We ran ωB97X-D3(BJ) on gaseous Cu(nacnac)(PF3) (name: (N,N'-dimethyl-2,4-pentanediiminato)(trifluorophosphine)copper) and found that its zero point energy (ZPE) is 5.604 eV. When gaseous SbCl2(OiPr)⁻ (doublet, anion of: dichloro(isopropoxo)antimony) is calculated with ωB97X-D3(BJ), the zero point energy (ZPE) is 2.712 eV. When gaseous SePh2⁺ (doublet, cation of: diphenylselenium) is calculated with ωB97X-D3(BJ), the zero point energy (ZPE) is 5.004 eV. When gaseous YEt2(NH2)⁻ (doublet, rearranged, anion of: amidodiethylyttrium) is calculated with ωB97X-D3(BJ), the zero point energy (ZPE) is 4.017 eV.